Computed values

When Sr2LaRh (P4/nmm) is calculated with r2SCAN, the net moment is 0.00 μB per atom.
We ran HSE06 + SOC on CB electrons in LaScTeO6 (P-31c) and found that its Seebeck coefficient at 900 K (doping 1e+18 per cm³) is -738 μV/K, its Seebeck coefficient at 900 K (doping 1e+19 per cm³) is -540 μV/K, its Seebeck coefficient at 900 K (doping 1e+20 per cm³) is -346 μV/K and its Seebeck coefficient at 900 K (doping 1e+21 per cm³) is -172 μV/K.
When Co2MnO6 (C2/m) is calculated with r2SCAN+U+rVV10, the electron mass (along b) is 2.7 m_e, the electron mass (normal to the bc plane) is 3.1 m_e and the electron mass (along c) is 11 m_e.
We ran r2SCAN + SOC on MgNiRh4Ga2 (P4/mmm) and found that its magnetic anisotropy constant is -0.17 MJ/m³ and its magnetic anisotropy energy is -0.12 meV per magnetic atom.
When KAgPuS3 (Cmcm) is calculated with r2SCAN+rVV10 shifted to the HSE06 gap, the direct absorption at 589 nm is 20 per μm.
When a niobium atom occupying a zirconium lattice site (Nb_Zr) in barium zirconium oxide (BaZrO3) (R-3c) is calculated with r2SCAN with HSE06 band edges (remark: further charges may be stable), the transition level above valence band (+1/0) is 3.85 eV and the transition level below conduction band (+1/0) is 0.86 eV.
When a selenium vacancy defect (Vac_Se) in AgZn2GaSe4 (Pm) (at (0.14, 0, 0.34), Wyckoff 1a) is calculated with HSE06 (remark: further charges may be stable), the transition level above valence band (+2/0) is 0.26 eV and the transition level below conduction band (+2/0) is 0.30 eV.
When Mg3NiIr2 (Cmmm) is calculated with r2SCAN, the quadrupole coupling size (Ir) is 78.6 MHz and the highest NQR line (Ir) is 39.5 MHz.
When LaNi4Cu (P-6m2) is calculated with r2SCAN + SOC, the orbital moments (spins along a, La) is -0.005 μB.
When MnPtZn2 (I4/mmm) is calculated with r2SCAN + SOC, the orbital moments (spins along a, Mn) is 0.016 μB and the orbital moments (spins along [0 1 −0.10], Mn) is 0.020 μB.
When MgCo3FeO8 (C2/m) is calculated with r2SCAN+U, the net moment is 0.00 μB per atom.
We ran r2SCAN on Mo3Cr4 (I4/mmm) (remark: The state that began with all its spins parallel has lost its moments, and lies 162 meV per spin above this order in r2SCAN, which is far less than parallel spins do in the model. So its spins don't follow the model, and none of these values can be relied on; may be wrong, to judge by measurements) and found that its Neel temperature is 2070 K, its mean field temperature is 2650 K, its Curie Weiss temperature is -1630 K, its magnon bandwidth is 1300 meV and its fastest magnon speed is 280 km/s.
We ran r2SCAN on LaTaN3 (C2/m) and found that its field gradient Vzz (La) is -8.79 ×10²¹ V/m², its field gradient's asymmetry (La) is 0.84, its quadrupole coupling size (La) is 43.8 MHz, its highest NQR line (La) is 8.68 MHz, its field gradient Vzz (Ta) is 12.4 ×10²¹ V/m² and its field gradient's asymmetry (Ta) is 0.28.
When glassy Sb20Se80 is calculated with r2SCAN+rVV10, the mean coordination is 2.260 and the formation energy is -0.040 eV/atom.
When Ir-193 Mossbauer data on IrSbAs (P2_1/c) is calculated with r2SCAN, the quadrupole splitting (Ir) is 2.33 mm/s, the field gradient Vzz (Ir) is 13.7 ×10²¹ V/m² and the field gradient's asymmetry (Ir) is 0.79.
We ran r2SCAN+U+rVV10 on KHgCo2Cl8 (P-1) and found that its field gradient Vzz (Hg) is 8.56 ×10²¹ V/m² and its field gradient's asymmetry (Hg) is 0.59.
We ran r2SCAN + SOC on Co4PtAl5 (P4/mmm) and found that its orbital moments (spins along b, Pt) is 0.014 μB and its orbital moments (spins along a, Pt) is 0.026 μB.
We ran r2SCAN on Ca2LaSn (P4/mmm) and found that its quadrupole coupling size (La) is 40.7 MHz and its highest NQR line (La) is 8.72 MHz.
We ran r2SCAN + SOC on TiMn6Si6 (P6/mmm) and found that its magnetic anisotropy constant is 0.051 MJ/m³ and its magnetic anisotropy energy is 0.0087 meV per magnetic atom.
We ran r2SCAN on BaRhTeO6 (P312) and found that its rms displacement along one axis at 0 K (Ba) is 0.039 Å, its rms displacement along one axis at 0 K (Rh) is 0.032 Å, its rms displacement along one axis at 0 K (Te) is 0.031 Å and its rms displacement along one axis at 0 K (O) is 0.057 Å.
When Co3Ir (Pmmm) is calculated with r2SCAN, the field gradient Vzz (Ir) is -10.3 ×10²¹ V/m², the field gradient's asymmetry (Ir) is 0.81, the quadrupole coupling size (Ir) is 204 MHz and the highest NQR line (Ir) is 113 MHz.
When free holes in lutetium orthoaluminate perovskite is calculated with HSE06 + SOC, the Seebeck coefficient at 300 K (doping 1e+18 per cm³) is 600 μV/K, the Seebeck coefficient at 300 K (doping 1e+19 per cm³) is 404 μV/K, the Seebeck coefficient at 300 K (doping 1e+20 per cm³) is 224 μV/K and the Seebeck coefficient at 300 K (doping 1e+21 per cm³) is 102 μV/K.
We ran r2SCAN+U on TlCr2OsO8 (Cmmm) and found that its field gradient Vzz (Tl) is -37.6 ×10²¹ V/m².
We ran r2SCAN with HSE06 band edges on an indium-on-barium antisite defect (In_Ba) in double perovskite barium indium niobate and found that its zero phonon line (hole capture at charge 0) is 2.73 eV, its relaxation energy (hole capture at charge 0) is 1.51 eV, its mean phonon energy (hole capture at charge 0) is 31 meV, its lower bound on the Huang Rhys factor (hole capture at charge 0) is 48.1, its classical barrier to nonradiative capture (hole capture at charge 0) is 0.25 eV and its emission peak if radiative (hole capture at charge 0) is 1.22 eV.